Calculated properties

r2SCAN+rVV10 gives CuAgCoBr₄ in I4̄, #82 (+3% axial strain in the [110] direction) a largest on-site spin moment of 2.494 μ_B, an E_strain of 0.868 meV per atom and a uniaxial tensile stress (negative in compression) of 0.356 GPa. r²SCAN gives TaIrCoNi in I4̄m2, #119 a DOS near EF (about ±0.2 eV) of 0.689 states/eV per atom, a ⟨vF⟩ of 3.063 10⁵ m/s, a degree of spin polarisation around EF of -38.16 % and a largest on-site spin moment of 1.621 μ_B. HSE predicts that Sc₂Te₃ in R3̄c, #167 has a calculated VBM–CBM gap of 1.0 eV. GGA-PBEsol gives Au3TaTe4 in P-43m a second-order elastic constant C44 of 15.76 GPa, a Poisson's ratio (Hill) of 0.264, a speed of sound (longitudinal, polycrystalline) of 2.426 km s⁻¹, a transverse wave speed cT in a polycrystalline solid of 1.375 km s⁻¹ and a θD from the mean sound velocity of 146.9 K. GGA-PBEsol gives BaSrO₈ in C2, #5 a DOS near EF (about ±0.4 eV) of 1.011 states/eV per atom, a modulus of rigidity (Hill average) of 17.67 GPa, a Young's modulus (Voigt–Reuss–Hill average) of 48.16 GPa, a max. Γ phonon freq. (computed cell) of 1211 cm^-1, a mixing energy relative to BaO₄ and SrO₄ in the C2/c structure of 8.881 meV per atom and a Poisson's ratio (Hill) of 0.363. HSE gives TaW₂Ru in C2/m, #12 (remark: without LO-TO splitting) a highest-frequency Γ mode without LO–TO splitting of 236 cm^-1. HSE gives ScZrV₂P₂ in I4mm, #107 an enthalpy of formation of -1.3 eV atom⁻¹. r2SCAN+D3(BJ)-ATM gives BaCdLa₂O₅ in Immm, #71 an enthalpy of formation of -2.9 eV atom⁻¹.